First-principles data

With harmonic transition-state theory on RPBE//rev-vdW-DF2, we obtain for W(CH3)6* → W(CH3)5* + CH3* on Si-terminated tetragonal WSi2(112) (remark: the reactant is unbound in this method, so this means little) a log10 of the forward rate constant in s⁻¹ at 200 °C of 12.5, a log10 of the forward rate constant in s⁻¹ at 300 °C of 12.5 and a log10 of the forward rate constant in s⁻¹ at 400 °C of 12.6.
With HSE06 at r2SCAN's lattice, we obtain for the complex formed by S at the As position and Si at the As position in ZB gallium arsenide (charge 0, Cs symmetry, local vibrational mode: the 3rd highest of 3, mainly a stretch of Ga-Si) a harmonic vibrational frequency (64-site supercell, single k-point) of 389 cm-1.